Computed values

## Hf2Ti2N3 (space group C2/m, No. 12)
r2SCAN results
net magnetization: 0.00 Bohr magnetons per atom

## RaSr3Ti4O12 (space group I4mm, No. 107)
HSE06 results
calculated electronic band gap: 3.35 eV